DFT results

intermetallic ReRu (space group R-3m), neutral vacant Re site, 32-atom cell by GGA-PBEsol -> average nearest-neighbor outward relaxation at the defect site -0.051 Å, largest displacement magnitude among host-lattice atoms 0.058 Å
TaNbAsP (space group P3m1) by GGA-PBE -> enthalpy of formation -0.8 eV/atom
ordered CdS0.5Se0.5 (space group P4/nmm), Cl incorporated on the S sublattice, 1 in 8 by r²SCAN+rVV10 -> a-axis length 3.939 Å, lattice constant c 11.10 Å, mean dopant–neighbour distance over the 6 closest atoms 2.873 Å, volume change per atom 0.889 %
AlCu (space group Pmmn), (001) surface, 20.7 Å film by r²SCAN -> WF 4.2 eV